DFT results

PBEsol predicts that Y₈ZnAl₂ intermetallic in No. 12 (remark: without LO-TO splitting) has an ω_max(Γ) of 242 1/cm.
PET-OMAD-S (machine-learned potential) predicts that the (110) face of Nb₄RhPt₃ intermetallic in No. 123 (film 3.9 angstroms in thickness) has a specific surface energy of 2.5 J/m².
r²SCAN gives MnRu₅Ga₄ intermetallic in No. 123 a net magnetic moment μ of 0.2 μB/atom.
r²SCAN+rVV10 gives a neutral Co vacancy (site 1 of 4) in NbMoCo₈Al₂ intermetallic in No. 156 (36-atom cell, chemical potentials of the pure elements) (remark: doubtful: it includes the strain energy of another functional's geometry) a defect formation energy of 1.1 eV.
r²SCAN gives MgZn₂HgSeTe₃ in No. 6 an E_form of -0.7 eV atom⁻¹.
HSE06 predicts that La4AsTe3 in R-3m has a mean density of states in a window of roughly ±0.4 eV centred on EF of 0.444 states/eV per atom.
HSE06 gives the (010) face of YNbN₂O in No. 26 (film 12.3 angstroms in thickness) an average nearest-neighbor distance of 2.007 Å, a separation of the film's two opposite outermost atomic planes of 10.69 Å and a shortest interatomic distance of 1.866 Å.
r²SCAN predicts that an O atom occupying a S lattice site (next to 1 Cd and 3 Mo) in Chevrel phase Mo₆CdS₈ (1 in every 16 substituted) has a lattice parameter a of 9.397 Å, a unit-cell parameter c of 10.70 Å, a doped-site bond distance d_avg, averaged over the 4 nearest neighbours of 2.171 Å and a lattice volume change on a per-atom basis of -1.806 %.
HSE06 gives BaAlGaB₂O₇ in No. 146 a lowest photon energy hν with α ≥ 10 μm⁻¹ of 7.902 eV, a R at 589 nm of 4.658 %, a refractive index at a wavelength of 589 nm of 1.550, an extinction coefficient at 589 nm of 0.000, a refractive index at a wavelength of 193 nm of 1.742 and an extinction coefficient at 193 nm of 0.030.
HSE06 predicts that the (001) surface of NbGa in I41/amd (9.8 Å film) (remark: doubtful: it includes the strain energy of another functional's geometry) has a specific surface energy of 2.1 J/m².
r²SCAN predicts that NbPt₉Ga₂ intermetallic in No. 123 has a mean density of states in a window of roughly ±0.4 eV centred on EF of 0.426 states/eV per atom.
PBEsol predicts that neutral interstitial Ge in Ge₂Si₉C in No. 8 (36-atom cell, chemical potentials of the pure elements) has a defect formation energy of 3.2 eV.
HSE06 gives a Ca atom occupying a Mg lattice site (site 2 of 2) in magnesium orthovanadate in No. 64 (1 in every 6 substituted) a calculated max. energy gap near EF of 5.090 eV and a calculated E_LUMO − E_HOMO of 5.090 eV. Experiment gives undoped Mg3V2O8 (Cmce) an optical gap of 3.85 eV (fundamental absorption boundary, optical absorption).
r²SCAN gives a neutral Ru vacancy in TiRuCoGe in F-43m (32-atom cell) a mean density of states in a window of roughly ±0.4 eV centred on EF of 0.400 states/eV per atom, a degree of spin polarisation around EF of 81.44 %, a net spin magnetic moment per cell of 6.007 Bohr magnetons and a largest local spin magnetic moment μ_spin of 1.202 Bohr magnetons.
MACE-MPA-0 (machine-learned potential) predicts that a neutral Ag vacancy (site 2 of 3) in HfAg₃ intermetallic in No. 129 (supercell size: 32 atoms, chemical potential limit: Hf-rich) has a defect formation energy of 0.6 eV.
r²SCAN gives Y₄AgSeS₂ in No. 10 a mean density of states in a window of roughly ±0.4 eV centred on EF of 0.513 states/eV per atom.